Calculated properties

formula & symmetry & system & method & remark & largest spin moment on one atom [μB] \\
\hline
PtSn2VS8 & No. 164 & FM & r2SCAN+rVV10 & - & 1.349 \\
CoTi & No. 221 & under uniaxial strain of -3.6% in the [111] direction & vdW-DF & doubtful & 0.786 \\
Pu2O2S & P-3m1 & - & WC & - & 4.580 \\
Ti2MoNbO8 & No. 21 & -4.5% (001) biaxial strain & HSE06 & - & 2.377 \\
VAgI4 & No. 5 & - & PBEsol & - & 1.856 \\
RuRb2I6 & No. 225 & - & HSE06 & - & 1.535 \\
CsRb2MnO4 & I-42m & at 1 GPa & LAK & - & 1.752 \\
MnBaAs2O8 & No. 12 & - & HSE06 & - & 2.918 \\